DFT results

At the PBE0-D3(BJ) on r2SCAN+rVV10 geometries level, the reaction Si-CH3 + NH3 → Si-NH2 + CH4 of one molecule with one Si-CH3 bond in OSG (SiCOH) with two methyl groups per three Si atoms (modeled as Si₂₇C₁₈O₄₅H₅₄) (at one 1.83 Å bond picked as typical, with the attacked Si bonded to 3 O and 1 C, and the leaving C to 3 H and 1 Si at angles of 108°, 111° and 113° to the bond) (remark: not checked against measurements; the glass is a bond-switching model) shows a reactant complex energy with respect to the isolated molecule and the empty glass of -0.24 eV.

At the r2SCAN on r2SCAN+rVV10 geometries level, the reaction Si-N + H2O → Si-OH + H-N of one molecule with one Si-N bond in hydrogenated amorphous silicon carbon nitride (SiCN:H) with 39 at.% H (model composition Si₃₆N₂₂C₂₈H₅₄) (at one 1.79 Å bond picked for a low product, with the attacked Si bonded to 4 N, and the leaving N to 3 Si at angles of 112° and 127° to the bond) (remark: not checked against measurements; the glass is a bond-switching model) shows a reactant complex energy with respect to the isolated molecule and the empty glass of 1.31 eV.